Calculated properties

CaPb₂SnTe₄ (calcium lead tin telluride) [#123], +2.4% biaxial strain parallel to (001), zero out-of-plane strain; LDA; E(ε) − E(0): 14.38 meV atom⁻¹; average in-plane normal stress (+ tensile, − compressive): 2.845 GPa
BaZnO₂ (barium zinc oxide) [#152], uniaxial [11̄00] strain of -3%, laterally clamped; PBEsol; E(ε) − E(0): 6.646 meV atom⁻¹; stress along the uniaxial loading direction (positive for tension): -4.409 GPa
In₃GaN₄ (indium gallium nitride) [#121], +3% biaxial strain parallel to (001), zero out-of-plane strain; PET-MAD-S 1.6 (machine-learned potential); E(ε) − E(0): 24.57 meV atom⁻¹; average in-plane normal stress (+ tensile, − compressive): 8.558 GPa
WN₂ (tungsten nitride) [#187], (101̄0)-plane biaxial strain: -1.2%; r2SCAN+SOC; E(ε) − E(0): 7.353 meV atom⁻¹; average in-plane normal stress (+ tensile, − compressive): -10.87 GPa
Sc-Zr-Ru-Pt compound ScZrRuPt [#216], (001)-plane biaxial strain: +2%; BLYP (remark: doubtful); E(ε) − E(0): 1.531 meV atom⁻¹
LiCuHfBr6 [R3], +0.75% shear strain between [1-100] and [0001]; optB88-vdW; E(ε) − E(0): 0.033 meV atom⁻¹; τ_shear: 0.043 GPa
Pt₂SeS [#69], ε_[100] = -0.75%, uniaxial; LDA; E(ε) − E(0): 0.524 meV atom⁻¹; stress along the uniaxial loading direction (positive for tension): -0.995 GPa
zinc-blende AlN, ε_[111] = -1.5%, uniaxial; r²SCAN; E(ε) − E(0): 3.485 meV atom⁻¹; stress along the uniaxial loading direction (positive for tension): -6.875 GPa
MgZnO₂ (magnesium zinc oxide) [#59], (100)-plane biaxial strain: +0.75%; LDA; E(ε) − E(0): 1.260 meV atom⁻¹; average in-plane normal stress (+ tensile, − compressive): 2.931 GPa
CaZnOS [#186], uniaxial [112̄0] strain of +1.5%, laterally clamped; SCAN+rVV10; E(ε) − E(0): 1.653 meV atom⁻¹; stress along the uniaxial loading direction (positive for tension): 2.017 GPa
Na₂YBiTe₄ (sodium yttrium bismuth telluride) [#10], (100)-plane biaxial strain: -1%; WC; E(ε) − E(0): 1.015 meV atom⁻¹; average in-plane normal stress (+ tensile, − compressive): -0.505 GPa
zinc-blende CdSe [F-43m], +3% uniaxial strain along [111], other dimensions held; PBEsol; E(ε) − E(0): 6.285 meV atom⁻¹; stress along the uniaxial loading direction (positive for tension): 2.385 GPa
SnGe (tin germanide) [#44], strained +1.12% in shear between [010] and [100]; PET-MAD-S 1.6+D3(BJ) (machine-learned potential); E(ε) − E(0): 0.180 meV atom⁻¹; τ_shear: 0.220 GPa
beta-PbO, +1% biaxial strain parallel to (100), zero out-of-plane strain; rVV10; E(ε) − E(0): 1.232 meV atom⁻¹; average in-plane normal stress (+ tensile, − compressive): 0.957 GPa
Cd₂Ge₂AsP₃ [#5], ε_[100] = -2%, uniaxial; r²SCAN; E(ε) − E(0): 2.237 meV atom⁻¹; stress along the uniaxial loading direction (positive for tension): -1.524 GPa
LiI (lithium iodide) [#164], ε_[11̄00] = -1%, uniaxial; rev-vdW-DF2; E(ε) − E(0): 0.127 meV atom⁻¹; stress along the uniaxial loading direction (positive for tension): -0.123 GPa
Ca₂InSbO₆ [#12], (100)-plane biaxial strain: +1.6%; optPBE-vdW; E(ε) − E(0): 5.266 meV atom⁻¹; average in-plane normal stress (+ tensile, − compressive): 4.136 GPa
B₄N₂PAs [#160], uniaxial [112̄0] strain of +2.4%, laterally clamped; r²SCAN; E(ε) − E(0): 5.327 meV atom⁻¹; stress along the uniaxial loading direction (positive for tension): 7.352 GPa
AlB₆N₄P₃ [#160], (0001)-plane biaxial strain: +1.5%; MACE-MPA-0 (machine-learned potential); E(ε) − E(0): 5.682 meV atom⁻¹; average in-plane normal stress (+ tensile, − compressive): 6.660 GPa
CsKSb2SSe3 [P1], -1.5% biaxial strain in the (001) plane; LDA; E(ε) − E(0): 1.176 meV atom⁻¹; average in-plane normal stress (+ tensile, − compressive): -0.392 GPa
CsScGeBr₆ [#149], strained +3% in shear between [112̄0] and [0001]; PET-OMAD-S (machine-learned potential); E(ε) − E(0): 0.538 meV atom⁻¹; τ_shear: 0.145 GPa
CdSnS2 [C2/m], -1.2% biaxial strain in the (001) plane; PBEsol; E(ε) − E(0): 2.297 meV atom⁻¹; average in-plane normal stress (+ tensile, − compressive): -1.427 GPa
CsCu₂BiCl₆ (cesium copper bismuth chloride) [#148], ε_[0001] = -1%, uniaxial; r²SCAN; E(ε) − E(0): 0.063 meV atom⁻¹; stress along the uniaxial loading direction (positive for tension): -0.059 GPa
Hg₂Zn₃Se₄Te [#160], (0001)-plane biaxial strain: +0.5%; r²SCAN; E(ε) − E(0): 0.397 meV atom⁻¹; average in-plane normal stress (+ tensile, − compressive): 0.476 GPa
3R-MoSe₂, ε_[11̄00] = +1.5%, uniaxial; LDA; E(ε) − E(0): 2.339 meV atom⁻¹; stress along the uniaxial loading direction (positive for tension): 2.526 GPa
NbCoSi (niobium cobalt silicide) [#216], ε_[111] = +4.5%, uniaxial; LDA; E(ε) − E(0): 24.61 meV atom⁻¹; stress along the uniaxial loading direction (positive for tension): 12.18 GPa
PbTe (lead telluride) [#194], (112̄0)-plane biaxial strain: +1.2%; r²SCAN; E(ε) − E(0): 2.131 meV atom⁻¹; average in-plane normal stress (+ tensile, − compressive): 0.805 GPa
zinc-blende CdS [F-43m], +1.6% uniaxial strain along [111]; PBEsol; E(ε) − E(0): 1.373 meV atom⁻¹; stress along the uniaxial loading direction (positive for tension): 1.131 GPa
orthorhombic CsPbBr3 [Pnma], +1.6% uniaxial strain along [010]; r²SCAN; E(ε) − E(0): 0.576 meV atom⁻¹; stress along the uniaxial loading direction (positive for tension): 0.301 GPa
InAl4P4As [R3m], -1% uniaxial strain along [1-100]; PBEsol; E(ε) − E(0): 0.754 meV atom⁻¹; stress along the uniaxial loading direction (positive for tension): -1.101 GPa
AuLiCuPSe4 [I-4], +1.5% uniaxial strain along [001]; r²SCAN; E(ε) − E(0): 0.447 meV atom⁻¹; stress along the uniaxial loading direction (positive for tension): 0.442 GPa
Cd₂Zn₃S₂Te₃ [#160], (0001)-plane biaxial strain: +0.8%; r²SCAN; E(ε) − E(0): 1.055 meV atom⁻¹; average in-plane normal stress (+ tensile, − compressive): 0.761 GPa